Calculated properties

According to r2SCAN meta-GGA, W diffusion along the Σ9 (221)[1-10] symmetric tilt grain boundary in fcc Ir (remark: this method missed its lab check) has a solute segregation energy from the preferred site in bulk iridium (negative for binding) of -0.20 eV.